Computed values

La₃Au₂ (space group P4/mbm) by DFT-r2SCAN => worst-axis resistivity scaling figure of merit ρ0 × λ 20.0 ×10⁻¹⁶ Ω m²
V₃WAl (space group P1̄) by DFT-r2SCAN => ΔHf -0.12 eV per atom